Simulation summary

When Ge<sub>2</sub>Se<sub>3</sub> (R-3m) is calculated with optB86b-vdW, the E<sub>f</sub> is -0.21 eV atom⁻¹.
We ran r²SCAN on BiZrRuO<sub>6</sub> (P312) and found that its E<sub>f</sub> is -1.99 eV atom⁻¹.